Relaxed structures from a DFT study of IrF adsorbed on Si-terminated IrSi(011) (axes b < a < c) precovered with 5.1 F per nm²

They can include metastable forms and reference structures, such as a clean host or a free molecule. Learned potentials proposed many of the starting structures, and made any amorphous part.

A slab (F9Ir49Si48), relaxed in rev-vdW-DF2 with the first 48 atoms held:
106
Lattice="13.176 0 0 -5.5698 11.9409 0 0 0 22.5" pbc="T T F"
Si 6.923 2.416 6
Si -0.296 2.818 6
Si 2.237 5.401 6
Si 8.194 5.803 6
Si -2.449 8.386 6
Si 3.507 8.788 6
Si 6.04 11.371 6
Si -1.179 11.774 6
Ir 0.398 0.6 6.788
Ir 4.62 2.107 6.788
Ir 8.888 3.585 6.788
Ir -0.066 5.092 6.788
Ir 4.201 6.571 6.788
Ir 8.423 8.078 6.788
Ir -0.485 9.556 6.788
Ir 3.737 11.063 6.788
Ir 6.696 0.194 7.05
Ir 10.963 1.672 7.05
Ir 2.009 3.179 7.05
Ir 6.277 4.657 7.05
Ir -2.677 6.164 7.05
Ir 1.59 7.643 7.05
Ir 5.812 9.15 7.05
Ir -3.096 10.628 7.05
Si 2.703 0.961 7.837
Si 8.66 1.364 7.837
Si 11.193 3.947 7.837
Si 3.973 4.349 7.837
Si 6.506 6.932 7.837
Si -0.713 7.334 7.837
Si 1.82 9.917 7.837
Si 7.777 10.319 7.837
Si 12.434 0.724 8.916
Si 5.215 1.126 8.916
Si 7.747 3.709 8.916
Si 0.528 4.111 8.916
Si 3.061 6.694 8.916
Si 9.018 7.096 8.916
Si -1.625 9.68 8.916
Si 4.331 10.082 8.916
Ir 10.131 0.415 9.704
Ir 1.222 1.894 9.704
Ir 5.444 3.401 9.704
Ir 9.712 4.879 9.704
Ir 0.758 6.386 9.704
Ir 5.025 7.864 9.704
Ir -3.929 9.371 9.704
Ir 0.339 10.849 9.704
Ir 7.54 1.533 9.92
Ir -1.363 2.985 9.904
Ir 2.824 4.486 9.879
Ir 7.108 5.941 9.883
Ir -1.861 7.468 9.928
Ir 2.439 8.939 9.887
Ir 6.628 10.451 9.891
Ir -2.253 11.918 9.881
Si 3.509 2.265 10.702
Si 9.523 2.664 10.732
Si 4.806 5.631 10.714
Si 7.325 8.218 10.733
Si 0.148 8.617 10.712
Si 2.615 11.233 10.724
Si -4.55 11.596 10.706
Si -1.236 5.289 10.765
Si 8.581 5.12 11.758
Si 0.12 2.082 11.914
Si 6.078 2.495 11.905
Si 1.427 5.502 11.917
Si 3.94 8.063 11.927
Si -3.278 8.447 11.934
Si -0.74 11.042 11.944
Si 5.207 11.433 11.925
Ir 6.858 0.278 12.522
Ir 10.923 1.84 12.49
Ir 2.166 3.254 12.47
Ir 6.265 4.836 12.519
Ir 1.601 7.826 12.499
Ir 5.996 9.201 12.491
Ir -3.094 10.793 12.485
Ir 4.171 1.315 12.718
Ir -0.494 4.3 12.707
Ir 3.679 5.824 12.736
Ir -2.574 6.265 12.697
Ir -1.012 8.789 12.713
Ir 3.293 10.263 12.722
Ir 7.475 11.785 12.715
Ir 8.286 2.851 12.751
Ir 7.973 7.305 12.844
Si 9.06 0.616 13.59
Si 1.862 1.003 13.573
Si 4.35 3.594 13.608
Si -0.285 6.592 13.592
Si 5.619 7.01 13.645
Si 8.194 9.605 13.62
Si 0.974 9.97 13.584
Si 10.764 3.694 14.008
Ir 8.811 4.953 14.136
F 9.162 0.622 15.193
F 1.771 1.146 15.169
F 4.487 3.56 15.206
F -0.105 6.568 15.187
F 5.448 7.163 15.23
F 8.333 9.614 15.218
F 0.866 10.095 15.181
F 11.223 3.412 15.522
F 7.945 5.397 15.763

A slab (F9Ir49Si48), relaxed in rev-vdW-DF2 with the first 48 atoms held:
106
Lattice="13.176 0 0 -5.5698 11.9409 0 0 0 22.5" pbc="T T F"
Si 6.923 2.416 6
Si -0.296 2.818 6
Si 2.237 5.401 6
Si 8.194 5.803 6
Si -2.449 8.386 6
Si 3.507 8.788 6
Si 6.04 11.371 6
Si -1.179 11.774 6
Ir 0.398 0.6 6.788
Ir 4.62 2.107 6.788
Ir 8.888 3.585 6.788
Ir -0.066 5.092 6.788
Ir 4.201 6.571 6.788
Ir 8.423 8.078 6.788
Ir -0.485 9.556 6.788
Ir 3.737 11.063 6.788
Ir 6.696 0.194 7.05
Ir 10.963 1.672 7.05
Ir 2.009 3.179 7.05
Ir 6.277 4.657 7.05
Ir -2.677 6.164 7.05
Ir 1.59 7.643 7.05
Ir 5.812 9.15 7.05
Ir -3.096 10.628 7.05
Si 2.703 0.961 7.837
Si 8.66 1.364 7.837
Si 11.193 3.947 7.837
Si 3.973 4.349 7.837
Si 6.506 6.932 7.837
Si -0.713 7.334 7.837
Si 1.82 9.917 7.837
Si 7.777 10.319 7.837
Si 12.434 0.724 8.916
Si 5.215 1.126 8.916
Si 7.747 3.709 8.916
Si 0.528 4.111 8.916
Si 3.061 6.694 8.916
Si 9.018 7.096 8.916
Si -1.625 9.68 8.916
Si 4.331 10.082 8.916
Ir 10.131 0.415 9.704
Ir 1.222 1.894 9.704
Ir 5.444 3.401 9.704
Ir 9.712 4.879 9.704
Ir 0.758 6.386 9.704
Ir 5.025 7.864 9.704
Ir -3.929 9.371 9.704
Ir 0.339 10.849 9.704
Ir 7.539 1.531 9.918
Ir -1.364 2.984 9.903
Ir 2.824 4.485 9.879
Ir 7.108 5.94 9.884
Ir -1.862 7.466 9.926
Ir 2.438 8.937 9.886
Ir 6.627 10.45 9.89
Ir -2.253 11.917 9.88
Si 3.509 2.264 10.7
Si 9.521 2.663 10.729
Si 4.806 5.63 10.712
Si 7.325 8.217 10.73
Si 0.146 8.617 10.709
Si 2.615 11.232 10.72
Si -4.551 11.595 10.702
Si -1.235 5.289 10.764
Si 8.577 5.114 11.758
Si 0.117 2.076 11.912
Si 6.075 2.49 11.905
Si 1.42 5.495 11.916
Si 3.934 8.056 11.924
Si -3.284 8.442 11.933
Si -0.745 11.036 11.942
Si 5.202 11.426 11.922
Ir 6.853 0.271 12.515
Ir 10.92 1.831 12.481
Ir 2.161 3.248 12.467
Ir 6.263 4.83 12.519
Ir 1.596 7.818 12.494
Ir 5.989 9.195 12.485
Ir -3.098 10.787 12.48
Ir 4.166 1.309 12.714
Ir 8.286 2.846 12.749
Ir -0.502 4.293 12.707
Ir 3.674 5.815 12.731
Ir -2.576 6.263 12.696
Ir -1.017 8.782 12.709
Ir 3.287 10.255 12.717
Ir 7.471 11.779 12.709
Ir 7.966 7.301 12.839
Si 9.053 0.609 13.585
Si 1.858 0.995 13.57
Si 4.344 3.588 13.606
Si -0.29 6.584 13.591
Si 5.612 7.005 13.641
Si 8.187 9.6 13.617
Si 0.97 9.962 13.58
Si 10.751 3.68 14.001
Ir 8.807 4.953 14.137
F 9.157 0.615 15.187
F 1.764 1.138 15.165
F 4.481 3.553 15.203
F -0.108 6.563 15.187
F 5.434 7.162 15.225
F 8.327 9.61 15.215
F 0.86 10.087 15.176
F 11.201 3.389 15.517
F 7.96 5.479 15.749
